crystal	symmetry	system	theory	remark	perpendicular strain ε$_{⊥}$ along the (001) normal [%]
NbO$_{2}$	I4$_{1}$/amd, No. 141	-3% equibiaxial strain in (001)	r²SCAN	-	1.033
EuCo$_{4}$P$_{3}$	P4/mmm, No. 123	+1% equibiaxial strain in (001)	GGA-PBEsol	-	-1.565
trirutile-type MgBi$_{2}$O$_{6}$	-	+2% equibiaxial strain in (001)	r²SCAN	-	-1.211
ScU$_{3}$Cu$_{8}$Si$_{8}$	I4mm, No. 107	+3% equibiaxial strain in (001)	GGA-PBEsol	-	-3.681
MnPd$_{3}$Zn$_{4}$	P4/mmm, No. 123	+1% equibiaxial strain in (001)	GGA-PBEsol	-	-1.294
Zr5TaSi4	P4/m	+1.2% biaxial strain in the (001) plane	r²SCAN	-	-1.038
scheelite-type KTcO4	I41/a	-1.6% biaxial strain in the (001) plane	GGA-PBEsol	-	1.447
YTi2S4I	P4/mmm	-1% biaxial strain in the (001) plane	r²SCAN	-	0.777
Mg$_{2}$CdZnTe$_{4}$	I$\bar{4}$2m, No. 121	+1% equibiaxial strain in (001)	HSE	-	-1.295
TiNbSn$_{2}$As$_{2}$	P4mm, No. 99	+1.5% equibiaxial strain in (001)	r²SCAN	-	-0.666
Pb$_{3}$CdSSe$_{3}$	P4mm, No. 99	+0.5% equibiaxial strain in (001)	r²SCAN	-	-0.147
Ni3Ag3Sn2	P4mm	-2.4% biaxial strain in the (001) plane	r²SCAN	-	4.900
Rb$_{2}$Cu$_{2}$TiS$_{4}$	P4$_{2}$/mcm, No. 132	+0.5% equibiaxial strain in (001)	r²SCAN	-	-0.388
TbMnSb$_{2}$	P4/nmm, No. 129	+1.2% equibiaxial strain in (001)	GGA-PBEsol	-	-1.081
BeGa$_{2}$Te$_{4}$	I$\bar{4}$, No. 82	+2% equibiaxial strain in (001)	HSE	-	-1.614
chalcopyrite MgSiN$_{2}$	-	+2.4% equibiaxial strain in (001)	GGA-PBEsol	-	-3.961
BaMn2Ge2	I4/mmm	+1% biaxial strain in the (001) plane	GGA-PBEsol	-	-1.459
HfTiGe$_{2}$O$_{8}$	I$\bar{4}$, No. 82	-1.6% equibiaxial strain in (001)	r²SCAN	-	1.547
PdAu$_{4}$Ag$_{3}$	I4/mmm, No. 139	+1.2% equibiaxial strain in (001)	r²SCAN	-	-1.897
Cr$_{4}$BC	I422, No. 97	-0.8% equibiaxial strain in (001)	r²SCAN	-	0.747
MnPd$_{5}$As	P4/mmm, No. 123	-1% equibiaxial strain in (001)	GGA-PBEsol	not the ground state	1.156
LaNiRhSn2	P4/nmm	-3% biaxial strain in the (001) plane	r²SCAN	-	3.379
ThSi2-type YSi2	I41/amd	+3.6% biaxial strain in the (001) plane	r²SCAN	-	-6.124
CaIn$_{2}$Te$_{4}$	I422, No. 97	-1.5% equibiaxial strain in (001)	HSE	-	0.575